* Hf3Fe2In [P4/mmm], (101) surface, 11.7 Å thin film: PET-OMat-S (machine-learned potential) E_surf 1.8 J m-2
* CaBi [P63/mmc], (10-10) surface, 16.8 Å thin film: SG4 (remark: doubtful: it includes the strain energy of another functional's geometry) E_surf 0.6 J m-2
* Ag4CuS2 [R-3m], (0001) surface, 14.2 Å thin film: LDA (remark: doubtful: it includes the strain energy of another functional's geometry) E_surf 0.3 J m-2
* ordered AlP0.4Sb0.6 [Imm2], (100) surface, 4.2 Å thin film: MACE-MPA-0 (machine-learned potential) E_surf 0.5 J m-2
* KN3 [R-3m], (11-20) surface, 4.1 Å thin film: GGA-PBEsol E_surf 0.2 J m-2
* LaY2ScO6 [Cm], (010) surface, 3.7 Å thin film: r²SCAN+D3(BJ) E_surf 1.2 J m-2
* HfPtAl [P-62m], (10-10) surface, 12.3 Å thin film: HSE06 (remark: doubtful: it includes the strain energy of another functional's geometry) E_surf 2.3 J m-2
* ordered Cd0.5Zn0.5O [Pna21], (100) surface, 8.8 Å thin film: r²SCAN+rVV10 E_surf 1.1 J m-2
* Ta2AuAl [I4/mmm], (100) surface, 5.8 Å thin film: vdW-DF3-opt1 (remark: doubtful: it includes the strain energy of another functional's geometry) E_surf 2.5 J m-2
* TaRhNiZn [I-4m2], (100) surface, 7.7 Å thin film: r²SCAN+rVV10 E_surf 2.7 J m-2
* MgIrP [Pnma], (100) surface, 9.5 Å film: GGA-PBEsol E_surf 1.4 J m-2
* RbLuO2 [P63/mmc], (11-20) surface, 6.8 Å thin film: GGA-PBEsol E_surf 0.9 J m-2
* InP [P42/mnm], (001) surface, 18.7 Å film: Vashishta (force field) E_surf 0.5 J m-2; vs experiment: InP (F-43m): surface energy 0.86 J/m² (single crystal, (110) face, indentation bend fracture)
* Ga3NAsSb [Imm2], (010) surface, 5.9 Å thin film: HSE06 (remark: doubtful: it includes the strain energy of another functional's geometry) E_surf 0.5 J m-2
* Ti3Pd4 [I4/mmm], (101) surface, 9.6 Å thin film: r²SCAN+SOC (remark: doubtful: it includes the strain energy of another functional's geometry) E_surf 2.0 J m-2
* rock-salt AmP, (001) surface, 11.3 Å thin film: r²SCAN E_surf 0.8 J m-2
* Cu2O3 [Fdd2], (110) surface, 14.9 Å thin film: r²SCAN+rVV10 E_surf 1.8 J m-2
* Zr2RuZn [P4/mmm], (110) surface, 6.9 Å thin film: GGA-PBEsol E_surf 1.9 J m-2
* HfNi2B2 [I4/mmm], (100) surface, 10.2 Å thin film: r²SCAN E_surf 3.3 J m-2
* Sc5As4Se [Immm], (010) surface, 8.1 Å thin film: r²SCAN+SOC (remark: doubtful: it includes the strain energy of another functional's geometry) E_surf 0.7 J m-2
* LaNi2GeN [Cmcm], (100) surface, 5.5 Å film: SG4 (remark: doubtful: it includes the strain energy of another functional's geometry) E_surf 1.8 J m-2
* Zr2IrP [P21/m], (010) surface, 5.7 Å film: LDA (remark: doubtful: it includes the strain energy of another functional's geometry) E_surf 2.3 J m-2
* V2MoB4 [Immm], (100) surface, 7.5 Å thin film: r²SCAN E_surf 3.5 J m-2
* CaLaSi2 [Cmcm], (001) surface, 9.8 Å thin film: HSE06 (remark: doubtful: it includes the strain energy of another functional's geometry) E_surf 1.0 J m-2